DFT results

Ta3Hf4In3O20 [P-1] by r²SCANh => calculated E_gap 5.19 eV
Cs2HfCl6 [Fm-3m] by DFT-PBE => volume 34.5 Å³ per atom
LiBiF6 [R-3] by r²SCAN+rVV10 => formation energy per atom -2.39 eV atom⁻¹
lithium cyanide [P6_3mc] by DFT-r2SCAN => theoretical density 1.28 g/cc, decomposition energy (negative if stable) 322 meV atom⁻¹, crystal binding energy relative to isolated atoms 4.98 eV atom⁻¹ [expt.: LiCN (orthorhombic, Pnma): density = 1.0755 g/cm³]